Calculated properties

hcp Ru (11-22)[1-100] symmetric tilt grain boundary containing B, one solute atom per 0.95 nm²
functional: RPBE
remark: only its sign in r2SCAN was checked against measurements
Rice-Wang change in cleavage work per impurity atom (negative when embrittling), impurity at its minimum-energy site on either cleaved surface: -0.29 eV

gas-phase dissociative electron attachment e⁻ + Ti(iPr)Cl3 → TiCl3 + iPr⁻
functional: PBE0-D3(BJ)//ωB97X-D3(BJ)
remark: not checked against measurements
thermodynamic threshold energy at 0 K: 2.33 eV

amorphous In-Ga-Zn oxide (In:Ga:Zn = 2:1:2), O atom (bonded to 2 In and 2 Zn; 2.90 Å from the defect) at an O vacancy (charge +2; the missing O was bonded to 2 In and 1 Zn; nearest metals In at 2.3 Å, In at 2.4 Å, Zn at 2.8 Å, In at 2.8 Å and In at 3.1 Å)
functional: HSE06 on r2SCAN geometries
remark: such values missed their lab check; a learned potential made the glass
¹⁷O QCC (C_Q): 3.49 MHz

single gas-phase pair of neutral Si and Ba atoms, lowest electronic state found, spin-unrestricted
functional: scalar-relativistic r2SCAN
S² expectation value at an internuclear distance of 0.25 Å: 6.00
S² expectation value at an internuclear distance of 0.3 Å: 6.00
S² expectation value at an internuclear distance of 0.35 Å: 2.19
S² expectation value at an internuclear distance of 0.4 Å: 2.01
S² expectation value at an internuclear distance of 0.45 Å: 2.01
S² expectation value at an internuclear distance of 0.5 Å: 2.01

ZnGaInO4 [P2/m], Ga_{Zn}–N_{O} pair, Ga and Zn ordered in rows, charge +1, spin 1/2, on the O site with 2 Ga and 2 Zn at a mean 2.03 Å, about Cs symmetry, nucleus: Ga with 3 O at 1.86 to 1.91 Å and 1 N at 1.93 Å, part of the defect, 1.93 Å from the atom with the most spin
functional: PBEsol on HSE06 geometries
remark: the isotropic part lacks core polarization
isotropic hf interaction constant a of ⁶⁹Ga: -110 MHz
axial hyperfine coupling constant b of ⁶⁹Ga (with A∥ = a + 2b): 1.55 MHz

gas-phase dissociation GeMe2(OH)2 → GeMe2(OH) + OH
functional: ωB97M-V//ωB97X-D3(BJ)
remark: not checked against measurements
bond dissociation energy at 0 K: 4.58 eV

ZrO2:Ge (Pca2₁, Ge on 6.25% of cation sites), (111) film at +1% biaxial strain, one quasi-random Zr30Ge2O64 cell, uniform polarization reversal with the polar and spacer layers swapping roles
functional: HSE06 on r2SCAN+rVV10 geometries
calculated band gap (at the transition state): 5.7 eV

GaAs [F-43m], ordered alloy with B substituting for 1 of 8 Ga atoms, neutral Ga7BAs8 cell of symmetry F-43m, in tension along [111], other stresses relaxed
functional: HSE06 on r2SCAN geometries
remark: not checked against measurements; a rough estimate, from a coarse k-mesh; earlier instabilities weren't tested
estimated ideal tensile strength σ_ideal at the r2SCAN peak-stress strain: 10.2 GPa

Al2O3/SiO2 on Si(001), Al atom (bonded to 4 O at 1.74 to 1.79 Å; 4.3 Å into the amorphous Al2O3 from the SiO2/Al2O3 interface nearest the channel's upper face) in a stack
functional: HSE06
remark: one small model of the interface
IAO partial charge on Al in the ground state: 1.37 e

an isolated pair of neutral Ar and Ni atoms, lowest electronic state found, head-on collision, by centre-of-mass energy
functional: scalar-relativistic MP2
remark: not checked against measurements; far from CCSD(T), as second order isn't enough
distance of closest approach at 3 eV: 1.533 angstrom
distance of closest approach at 10 eV: 1.358 angstrom

Si0.5Ge0.5(100)-(2×1), with one H on each dimer atom, etch step (*Ge)(*GeH)(*Si)SiH + H2O(g) → (*Ge)(*GeH)(*Si)Si(OH) + H2(g) (H2O replacing H), at a site where one Si atom starts bonded to H at 1.49, Si at 2.36, Ge at 2.40, Ge at 2.45 Å, 1.22 nm² cell
functional: r2SCAN+rVV10
remark: not checked against measurements; one random arrangement of the alloy
adsorption energy of the unreacted molecule (negative = exothermic): -0.25 eV
ΔE_rxn (separated reactants → separated products): -0.62 eV
energy of reaction from the isolated reactants to the adsorbed products, without desorption: -0.68 eV
desorption energy of the volatile product: 0.06 eV

AlRe2 [I4/mmm], V_{Re} defect
functional: r2SCAN
remark: not checked against measurements; the path's top is no true saddle, so the barrier is a little low
activation volume of migration in the basal plane: 3.4 Å³

gas-phase ion-pair dissociation e⁻ + CF2ClBr → CFClBr⁺ + F⁻ + e⁻
functional: PBE0-D3(BJ)//ωB97X-D3(BJ)
remark: not checked against measurements
thermodynamic threshold energy at 0 K: 9.61 eV

clean m-HfO2(-111), N atom (bonded to 2 C and Hf; one of 2 alike) of intact adsorbed Hf(NEtMe)4, coverage 0.76 per nm²
functional: HSE06 ΔSCF on r2SCAN+rVV10 geometries
remark: not checked against measurements
binding-energy offset of the N 1s photoemission line from that of N bonded to one Hf and 2 C in Hf(NMeEt)4 gas: -0.58 eV

In4 cluster adsorbed on clean GaN(10-10), lowest form found, unreacted with the surface
functional: r2SCAN+rVV10
remark: this method missed its lab check
per-atom dissociation energy of the supported cluster into isolated adatoms: 0.36 eV
E_(N−1) + E1 − EN (adsorbed clusters and isolated adatom): 0.69 eV
cluster binding energy per atom with respect to atoms in vacuum (> 0 if bound): 2.68 eV
fragmentation energy into adsorbed clusters of 2 and 2 atoms: 1.10 eV

hydroxylated α-Al2O3(0001), with 15.3 bridging OH per nm², C atom (bonded to H, O and 2 C; C-O 1.41 Å, C-C 1.52 Å) of intact adsorbed Ti(OiPr)4, coverage 0.73 per nm²
functional: r2SCAN ΔSCF on r2SCAN+rVV10 geometries
remark: its lab check passed, but had no case like this
carbon 1s ionisation energy referred to the adsorbate-free surface's vacuum level after calibration against a single measured line: 291.58 eV

methylated silica glass (SiCOH) with three Si atoms per methyl group (simulation cell Si30C10O55H30), one triplet O2 molecule, at one cell's lowest site, centred 2.56 Å from the nearest atom of the undisturbed glass, closest contact O to H 2.65 Å
functional: r2SCAN+rVV10
remark: not checked against measurements; the glass is a bond-switching model; the search can miss sites where the gas takes an electron or reacts
incorporation energy E_inc (free-gas reference, negative means bound): -0.25 eV
zero-point energy correction to the solution energy: 0.02 eV

Si(111) surface with each topmost Si atom bonded to one H atom, etch step (*Si)GeCl3 + H2O(g) → *SiH + GeCl3(OH)(g) (H2O breaking the last Ge-Si back bond), 1.15 nm² cell
functional: HSE06-D3(BJ)//r2SCAN+rVV10 with a ωB97M-V cluster correction
remark: not checked against measurements
adsorption energy of the pre-reaction complex (negative if exothermic): -0.23 eV
ΔE (separated reactants → separated products): 0.64 eV
ΔE_rxn from isolated reactants to adsorbed products (before desorption): 0.25 eV
desorption energy E_des of the volatile product: 0.39 eV

amorphous SiO2 with 4.1 OH/nm², reaction [C2H3O2]* + Hf(MeCp)2Me2 → Me* + [C2H3O2]Hf(MeCp)2Me (Hf(MeCp)2Me2 = dimethylbis(methylcyclopentadienyl)hafnium) at a full inhibitor layer of acetic acid (bound by AcOH + OH* → C2H3O2* + H2O; 3.4 per nm²), less one molecule per cell,, 1.45 nm² cell
functional: optB88-vdW//r2SCAN+rVV10
remark: not checked against measurements; one patch of a glass that a learned potential made; the slab has a lower form
reaction energy to the adsorbed products, relative to the separated reactants: -2.04 eV
ΔE_rxn (separated reactants → separated products): -0.71 eV

H interstitial in amorphous Ga-Zn-O (Ga:Zn = 1:5), 150-atom sample no. 3
functional: HSE06
remark: a learned potential made the glass; not checked against measurements; the RPA puts such levels lower in energy
+1/-1 charge-state transition level measured downward from the CBM (each charge at its preferred site, non-hydride configurations excluded at -1): -0.54 eV
trap depth below EC of the (+1/-1) level, with the energetically preferred site taken for each charge: -0.43 eV

surface reaction Co(CH2CHCH2)(CO)3_ads → Co(CO)3_ads + CH2CHCH2_ads at the Co/Si-terminated (100) surface of CoSi
functional: RPBE//rev-vdW-DF2
energy barrier for the surface reaction from the adsorbed initial state: 1.10 eV
Ea,app (from the gas-phase reactant): 0.93 eV

dissociative electron attachment to gas-phase PbOF2 yielding F⁻ and PbOF
functional: CCSD(T)//ωB97X-D3(BJ)
remark: not checked against measurements
thermodynamic threshold energy at 0 K: -0.96 eV

β-Si3N4(0001) with a mixed termination of Si-H at 6.0 nm⁻² and NH at 6.0 nm⁻², reaction BuSH → SBu* + H* (by S-H scission, opening one of the surface's Si-N bonds; BuSH = butanethiol), 1.50 nm² cell
functional: optB88-vdW//r2SCAN+rVV10
remark: not checked against measurements
reaction energy to the adsorbed products, relative to the separated reactants: 0.47 eV

an interstitial H2 molecule in amorphous Ga-Zn oxide (Ga:Zn = 1:2), mean over sites beside voids
functional: DD-PBE0 + transition-state theory with r2SCAN prefactors
remark: a learned potential made the glass; not checked against measurements
log10 of the per-second rate, lowest barrier, for H2 → metal-site H + hydroxyl at charge 0 and 100 °C: 5.7
log10 of the per-second rate, lowest barrier, for H2 → metal-site H + hydroxyl at charge 0 and 250 °C: 7.4
log10 of the per-second rate, lowest barrier, for H2 → metal-site H + hydroxyl at charge 0 and 400 °C: 8.3